Computed values

VFeIr2 (Pmmm) was studied in DFT-r2SCAN (remark: doubtful), where its calculated band gap equals 0.00 eV.